Simulation summary

isolated rhodium adatom on a two-layer pseudomorphic rhodium film on the (111) surface of copper / DFT-PBEsol (remark: the same calculation in r2SCAN+rVV10 missed its lab check on metal adatoms; the adatom is partly embedded, or the surface buckles under it; the added element's arrangement is assumed) / atomic adsorption energy with respect to the isolated atom (negative means binding): -5.832 eV